{"formula": "pyrite-type CdSe2", "sg": "Pa-3", "case": "(210) surface", "xc": "r²SCAN+rVV10", "surface energy γ [J/m²]": 0.51}
{"formula": "Sc2WC2N", "sg": "P6_3/mmc", "case": "(10-14)-oriented surface", "xc": "DFT (r2SCAN)", "surface energy γ [J/m²]": 2.02}
{"formula": "ordered Mg0.5Zn0.5Sb2", "sg": "P2_1/c", "case": "(100)-oriented surface", "xc": "r²SCAN+rVV10", "surface energy γ [J/m²]": 0.37}
{"formula": "Ba3Sn2O5S2", "sg": "I4/mmm", "case": "(001)-oriented surface", "xc": "r²SCAN+rVV10", "surface energy γ [J/m²]": 0.34}
{"formula": "cubic antiperovskite Ti3TlN", "case": "(110)-oriented surface", "xc": "DFT-LDA", "surface energy γ [J/m²]": 2.34}
{"formula": "lanthanum oxytelluride", "sg": "I4/mmm", "case": "(102)-oriented surface", "xc": "r²SCAN+rVV10", "surface energy γ [J/m²]": 0.94}
{"formula": "CoNiBe2", "sg": "P4/mmm", "case": "(211)-oriented surface, NM calculation", "xc": "DFT (r2SCAN)", "surface energy γ [J/m²]": 3.28}
{"formula": "Tl2Mg2O5", "sg": "P6_3/mmc", "case": "(10-12)-oriented surface", "xc": "DFT (r2SCAN)", "surface energy γ [J/m²]": 0.71}
{"formula": "orthorhombic calcium ferrate(IV)", "case": "(100)-oriented surface", "xc": "DFT (r2SCAN)", "surface energy γ [J/m²]": 1.00}
{"formula": "KMoOCl2F3", "sg": "P-1", "case": "(1-11)-oriented surface", "xc": "r²SCAN+rVV10", "surface energy γ [J/m²]": 0.17}
{"formula": "Na4Eu(CN2)3", "sg": "Im-3m", "case": "(100)-oriented surface", "xc": "DFT (r2SCAN)", "surface energy γ [J/m²]": 0.55}
{"formula": "NaZnP", "sg": "P4/nmm", "case": "(001)-oriented surface", "xc": "DFT (r2SCAN)", "surface energy γ [J/m²]": 0.30}